Calculations on V3WS6 (P6322) with r2SCAN yield a formation energy from the elements of -0.95 eV atom⁻¹.
With r²SCAN+rVV10, we obtain for triclinic RbAg2U2S6 (No. 2) a formation energy from the elements of -1.20 eV atom⁻¹.
With r²SCAN+rVV10, we obtain for orthorhombic AcSeCl (No. 62) a formation energy from the elements of -2.69 eV atom⁻¹.
With r2SCAN, we obtain for hexagonal AcAgO2 (No. 194) a formation energy from the elements of -2.32 eV atom⁻¹.
Calculations on orthorhombic HfMoB2 (No. 38) with r2SCAN yield a formation energy from the elements of -0.77 eV atom⁻¹.
Calculations on FeCoNiIr (Pmmm) with r2SCAN yield a formation energy from the elements of -0.08 eV atom⁻¹.
Calculations on tetragonal TiAs2 (No. 140) with r2SCAN yield a formation energy from the elements of -0.66 eV atom⁻¹.
With r²SCAN+rVV10, we obtain for trigonal CaZn2BiSb (No. 156) a formation energy from the elements of -0.45 eV atom⁻¹.